Calculated properties

H-covered GaP(001)-2×2, neutral B atom on Ga's site, one H on each dimer, 1.18 nm² cell | r²SCAN+rVV10 | average bond length between B in the second atomic layer and its host neighbors: 2.06 Å | ⟨d(B–host)⟩, layer 4: 2.03 Å | d_avg of the B–host bonds with B in atomic layer 6: 2.06 Å | mean length of the B atom's bonds to the host (in the eighth atomic layer): 2.06 Å | mean length of the B atom's bonds to the host (in the tenth atomic layer): 2.06 Å